YFeIr (Imma) by DFT (r2SCAN) → G-modulus 64 GPa, Young modulus 168 GPa
wurtzite CoO (P63mc) by r²SCAN+U → G-modulus 35 GPa, Young modulus 96 GPa; vs expt.: CoO (Fm-3m): Young's modulus 191 GPa (polycrystal, 298 K); CoO (rock salt, Fm-3m): shear modulus 72 GPa (single crystal, 300 K, Hill average from single-crystal constants, resonance)
LiBeTiF7 (P213) by r²SCAN+U → G-modulus 14 GPa, Young modulus 36 GPa
Ba4Be4Si19 (P-43n) by DFT (r2SCAN) → G-modulus 62 GPa, Young modulus 147 GPa
Co3NiIr5Pt (Pm) by DFT (r2SCAN) → G-modulus 147 GPa, Young modulus 377 GPa
ScIrSb (F-43m) by DFT (r2SCAN) → G-modulus 55.2 GPa, Young modulus 146 GPa
NaY3FeOs3O14 (R-3m) by r²SCAN+U → G-modulus 97 GPa, Young modulus 247 GPa
Re3HSe4 (P-1) by r²SCAN+rVV10 → G-modulus 21 GPa, Young modulus 53 GPa
Bi2Mg8Te5 (P3m1) by r²SCAN+rVV10 → G-modulus 9 GPa, Young modulus 25 GPa
Ir3TaO8 (Immm) by DFT (r2SCAN) → G-modulus 91.7 GPa, Young modulus 248 GPa
fct CoPt by DFT (r2SCAN) → G-modulus 98 GPa, Young modulus 258 GPa; vs expt.: CoPt (phase not stated): Young's modulus 196.13 GPa (tempered after quenching, partly ordered)
GaGe2Te (P-3m1) by DFT (r2SCAN) → G-modulus 20 GPa, Young modulus 48 GPa